Simulation summary

With r2SCAN meta-GGA, we obtain for LiBa₂CaH₇ [P1] a magnetic moment per atom of 0.00 μB/atom.

Calculations on Ba₃Al₃Si [Imm2] with r2SCAN meta-GGA yield a mean atomic volume of 33.5 Å³ per atom.

Calculations on annealed Al-doped Si (Al content 10^20.25 cm⁻³, growth temperature 1200 °C, hydrogen pressure during growth 10^−1 bar, annealing temperature 300 °C) with VASP (PBEsol) (remark: in holes, at the solubility limit) yield a log10 doping limit (cm⁻³) of 19.68.

With r2SCAN meta-GGA, we obtain for AcIr₃B₂ [C2/m] a mean atomic volume of 16.3 Å³ per atom.